Calculated properties

CdGa4P4S (space group #160), +1.5% biaxial strain in the (10-10) plane by PET-OMAD-S (machine-learned potential) => energy relative to the unstrained structure 4.313 meV atom⁻¹, average in-plane stress (σ_xx + σ_yy)/2 (tensile > 0) 2.158 GPa